1. Ba2YPoO6 (R-3): DFT-r2SCAN density of states at the Fermi level with spin-orbit coupling 0.20 per eV per atom
2. K₃MgIr₂O₉ (No. 194): DFT-r2SCAN density of states at the Fermi level with spin-orbit coupling 0.24 per eV per atom, SOC-corrected cohesive energy 4.28 eV per atom
3. Pd₂PtSn₄ (No. 12): DFT-r2SCAN density of states at the Fermi level with spin-orbit coupling 0.37 per eV per atom
4. cubic VFeSb: DFT-r2SCAN density of states at the Fermi level with spin-orbit coupling 0.22 per eV per atom
5. ZrTiPdAu (P4mm): DFT-r2SCAN density of states at the Fermi level with spin-orbit coupling 0.53 per eV per atom
6. Au₇InAl₂ (No. 139): DFT-r2SCAN density of states at the Fermi level with spin-orbit coupling 0.25 per eV per atom
7. Pt₁₂GaSn₃ (No. 123): DFT-r2SCAN density of states at the Fermi level with spin-orbit coupling 0.43 per eV per atom
8. Zr3Cu4Sn2 (P-62m): DFT-r2SCAN density of states at the Fermi level with spin-orbit coupling 0.44 per eV per atom
9. Cu₂InTe₃ (No. 44): r²SCAN+rVV10 density of states at the Fermi level with spin-orbit coupling 0.42 per eV per atom
10. Pt₂GaSi (No. 59): DFT-r2SCAN density of states at the Fermi level with spin-orbit coupling 0.32 per eV per atom
11. Hf₂CuN (No. 63): DFT-r2SCAN density of states at the Fermi level with spin-orbit coupling 0.35 per eV per atom, SOC-corrected cohesive energy 6.23 eV per atom
12. Ti4SnC3 (P63/mmc): DFT-r2SCAN density of states at the Fermi level with spin-orbit coupling 0.33 per eV per atom
13. TiVSn4 (I4/mcm): DFT-r2SCAN density of states at the Fermi level with spin-orbit coupling 0.43 per eV per atom
14. Ca₃Au₃Ga₈ (No. 12): DFT-r2SCAN density of states at the Fermi level with spin-orbit coupling 0.27 per eV per atom
15. SrRhIrP2 (I-4m2): DFT-r2SCAN density of states at the Fermi level with spin-orbit coupling 0.41 per eV per atom
16. PdPt3Cu2 (P-3m1): DFT-r2SCAN density of states at the Fermi level with spin-orbit coupling 0.81 per eV per atom
17. YbRhIn₅ (No. 123): DFT-r2SCAN density of states at the Fermi level with spin-orbit coupling 0.51 per eV per atom
18. Ho₆Ni₂Sn (No. 71): DFT-r2SCAN density of states at the Fermi level with spin-orbit coupling 0.82 per eV per atom
19. MoCoIr2 (Cmcm): DFT-r2SCAN density of states at the Fermi level with spin-orbit coupling 0.54 per eV per atom
20. PmTb₂In₃Te₆ (No. 12): r²SCAN+rVV10 density of states at the Fermi level with spin-orbit coupling 0.02 per eV per atom
21. Ba₂Ag₄Au₃In (No. 115): DFT-r2SCAN density of states at the Fermi level with spin-orbit coupling 0.38 per eV per atom
22. CaLaRhPt (No. 38): DFT-r2SCAN density of states at the Fermi level with spin-orbit coupling 0.19 per eV per atom, SOC-corrected cohesive energy 4.92 eV per atom
23. PdPt₆Al (No. 123): DFT-r2SCAN density of states at the Fermi level with spin-orbit coupling 0.89 per eV per atom
24. Cr₄Ir₅Zn (No. 123): DFT-r2SCAN density of states at the Fermi level with spin-orbit coupling 1.00 per eV per atom, SOC-corrected cohesive energy 4.98 eV per atom